orthorhombic TaPSe (Immm) / optB88-vdW / density of electronic states g(E) within roughly 0.2 eV on either side of the Fermi level: 0.369 states/eV per atom